isolated Ti(ads) on biaxially strained Ta(110) (ε = −3%, compressive); r2SCAN+rVV10 (remark: functionals disagree on its spin); minimum adatom–Ta distance in the ground-state adsorption geometry: 2.65 Å; z_ad − z_top(clean) at the lowest-energy site: 2.02 Å; Bader charge at the lowest-energy site: 0.58 e; magnitude of the Hirshfeld atomic spin population N↑ − N↓ of the adatom at the minimum-energy site: 1.66 μB